Calculated properties

Compound	Symmetry	Theory	Result
monoclinic Sr(BF4)2 (strontium tetrafluoroborate)	C2/m	DFT (r2SCAN)	elastic constant C11 55.5 GPa; elastic constant C12 16.0 GPa; elastic constant C13 40.5 GPa; elastic constant C22 63.8 GPa; elastic constant C23 19.7 GPa; elastic constant C33 119 GPa
tetragonal SrCaFe2As2F2	P4mm	hybrid DFT (HSE06)	theoretical energy gap 1.2 eV
CsNa2CuO2	I4/mmm	DFT (r2SCAN)	dNN(Cu–O) 1.80 angstrom; dNN(Na–O) 2.41 angstrom; dNN(Cs–O) 3.19 angstrom
triclinic CoMnP2O7	P1	r2SCAN+U	shear modulus G 54.0 GPa; Young modulus 143 GPa; Poisson's ratio 0.32; mass density 3.90 g cm⁻³; inverse volume compressibility 130 GPa; universal elastic anisotropy index 0.89
tetragonal NiPt4	I4/m	DFT (r2SCAN)	saturation magnetisation μ_0M_s 0.40 T; spin polarization P at the Fermi energy -43 %
ScRhAu2	I-4m2	DFT (r2SCAN)	mean Sc Bader volume 9.9 Å^3; mean Rh Bader volume 17.8 Å^3; mean Au Bader volume 19.6 Å^3
orthorhombic SrB2Se6	Cmc21	r2SCAN+rVV10	number of 2p electrons per boron atom in filled states 2.3; number of 4p electrons per selenium atom in filled states 4.3; occupied Se 4p band center relative to the valence band maximum -2.76 eV
CoRh4Ga5	P4/mmm	DFT (r2SCAN)	plasma energy 4.28 eV; rms band velocity at the Fermi level 5.98 ×10⁵ m/s; ρ·λ 18.0 ×10⁻¹⁶ Ω m²; lowest plasma frequency ωp 3.34 eV; maximum Drude plasma frequency 4.68 eV; ρ0λ along the best axis 15.0 ×10⁻¹⁶ Ω m²